First-principles data

Q: What does RPBE//r2SCAN+rVV10 give for the etch step (*Ge)SiH2(OH) + H(g) → *Ge• + SiH3(OH)(g) (H• breaking the last Si-Ge back bond, from the Si side) on Ge(111) whose top-layer Ge atoms each carry one H (surface area of 1.25 nm² per cell) (remark: r2SCAN+rVV10 missed its lab check on barriers; no saddle was found; semilocal DFT tends to lower or remove radicals' barriers)?
A: The overall barrier including desorption (largest rise from any state to a later one) is 0.06 eV.

Q: What does RPBE//r2SCAN+rVV10 give for the reaction OH* + aniline → NHPh* + H2O (surface group's replacement) on α-phase Al2O3(0001) surface after hydroxylation, with an areal density of bridging OH of 15.3 nm⁻² (A = 1.37 nm² per surface cell) (remark: not checked against measurements; a higher saddle may lie on the way; a lower path may exist; the path ends above the lowest product, and the step's own rise may be far lower; the product isn't quite the equation's)?
A: The overall energy barrier including desorption (largest rise from any state to a later one) is 2.58 eV.